First-principles data

According to r²SCAN, TiNaRbO3 (space group C2/c) has a depth of the self-trapped electron's level of 1.62 eV, an electron self-trapping energy of 0.61 eV and a self-trapping energy of an electron on a metal or metalloid of 0.61 eV.
At the r²SCAN level, trirutile-type Li2GeF6 shows a depth of the self-trapped electron's level of 4.27 eV, an electron self-trapping energy of 1.80 eV and a self-trapping energy of an electron on a metal or metalloid of 1.80 eV.
According to r²SCAN, BaZn2(BO3)2 (space group P212121) has a depth of the self-trapped electron's level of 2.70 eV and an electron self-trapping energy of 0.33 eV.
According to r²SCAN, wurtzite-derived BeSiN2 has a depth of the self-trapped electron's level of 2.22 eV, an electron self-trapping energy of 0.22 eV and a self-trapping energy of an electron on a metal or metalloid of 0.00 eV.
At the r2SCAN+rVV10 level, α-Bi2O5Se shows a depth of the self-trapped electron's level of 2.59 eV, an electron self-trapping energy of 0.44 eV and a self-trapping energy of an electron on a metal or metalloid of 0.00 eV.
According to r²SCAN, orthorhombic Ti2La2O7 (space group Cmc21) has a depth of the self-trapped electron's level of 1.02 eV, an electron self-trapping energy of 0.31 eV and a depth of the level of an electron self-trapped on Ti of 1.02 eV.
At the r²SCAN level, GaSiO3 (space group P-31m) shows a depth of the self-trapped electron's level of 1.33 eV and an electron self-trapping energy of 0.11 eV.
According to r²SCAN, Ti4Rb2O9 (space group C2/m) has a depth of the self-trapped electron's level of 1.25 eV, an electron self-trapping energy of 0.45 eV and a depth of the level of an electron self-trapped on Ti of 1.25 eV.
At the r²SCAN level, 2H-ScCuO2 (space group P63/mmc) shows a depth of the self-trapped electron's level of 1.59 eV, an electron self-trapping energy of 0.50 eV and a depth of the level of an electron self-trapped on Cu of 1.59 eV.
At the r²SCAN level, Ta4Sr5O15 (space group P-3m1) shows a depth of the self-trapped electron's level of 0.98 eV, an electron self-trapping energy of 0.33 eV and a depth of the level of an electron self-trapped on Ta of 0.98 eV.
At the r²SCAN level, Ba3W2O9 (space group R-3c) shows a depth of the self-trapped electron's level of 1.97 eV and an electron self-trapping energy of 0.74 eV.
According to r²SCAN, GeSiO4 (space group I-4) has a depth of the self-trapped electron's level of 2.92 eV, an electron self-trapping energy of 0.47 eV and a self-trapping energy of an electron on a metal or metalloid of 0.47 eV.
At the r²SCAN level, NbTiBiO6 (space group P1) shows a depth of the self-trapped electron's level of 0.94 eV, an electron self-trapping energy of 0.34 eV and a depth of the level of an electron self-trapped on Ti of 0.00 eV.
According to r²SCAN, 2H-CuYO2 (space group P63/mmc) has a depth of the self-trapped electron's level of 2.15 eV, an electron self-trapping energy of 0.81 eV and a depth of the level of an electron self-trapped on Y of 0.00 eV.
At the r²SCAN level, Ti2Ba3O7 (space group Fmm2) shows a depth of the self-trapped electron's level of 0.99 eV, an electron self-trapping energy of 0.24 eV and a depth of the level of an electron self-trapped on Ti of 0.99 eV.
At the r²SCAN level, ZrHf3O8 (space group P1) shows a depth of the self-trapped electron's level of 1.35 eV, an electron self-trapping energy of 0.44 eV and a self-trapping energy of an electron on a metal or metalloid of 0.44 eV.
According to r2SCAN+rVV10, ReHgO4 (space group P21/c) has a depth of the self-trapped electron's level of 1.04 eV, an electron self-trapping energy of 0.30 eV and a depth of the level of an electron self-trapped on Re of 1.04 eV.
According to r2SCAN+rVV10, ReC4O4Cl (space group P21/c) has a depth of the self-trapped electron's level of 0.52 eV, an electron self-trapping energy of 0.15 eV and a depth of the level of an electron self-trapped on Re of 0.52 eV.
According to r²SCAN, Mo4Y2O15 (space group P21/c) has a depth of the self-trapped electron's level of 1.60 eV and an electron self-trapping energy of 0.68 eV.
At the r²SCAN level, TiCaTeO6 (space group P312) shows a depth of the self-trapped electron's level of 1.20 eV, an electron self-trapping energy of 0.23 eV and a self-trapping energy of an electron on a metal or metalloid of 0.23 eV.
According to r²SCAN, ferroelectric NbLiO3 has a depth of the self-trapped electron's level of 0.99 eV, an electron self-trapping energy of 0.37 eV and a depth of the level of an electron self-trapped on Nb of 0.99 eV.
According to r²SCAN, Nb3NaO8 (space group Pmmn) has a depth of the self-trapped electron's level of 0.67 eV, an electron self-trapping energy of 0.07 eV and a depth of the level of an electron self-trapped on Nb of 0.67 eV.
At the r²SCAN level, Na2SO3 (space group P-3) shows a depth of the self-trapped electron's level of 4.16 eV, an electron self-trapping energy of 1.50 eV and a self-trapping energy of an electron on a metal or metalloid of 0.00 eV.
At the r²SCAN level, ZrSrGeO5 (space group C2/c) shows a depth of the self-trapped electron's level of 2.00 eV, an electron self-trapping energy of 0.20 eV and a self-trapping energy of an electron on a metal or metalloid of 0.20 eV.